PET-OMat-S (machine-learned potential) gives a CuPt-type InGaAs2(11-20) slab (8.4 Å film) a surface formation energy of 0.4 J/m^2.
HSE06@PBE predicts that a rhombohedral K4HgP2(11-20) slab (R-3m) (5.6 Å film) has a valence band maximum below the vacuum level of 2.5 eV.
r²SCAN+D3(BJ) predicts that zinc-blende AlP (F-43m) has a cell volume per atom of 20 Å3/atom.
r²SCAN+D3(BJ)-ATM gives monoclinic Hf3Zr2S9Se (Cm) (remark: doubtful: it includes the strain energy of another functional's geometry) a formation energy per atom of -1.8 eV atom⁻¹.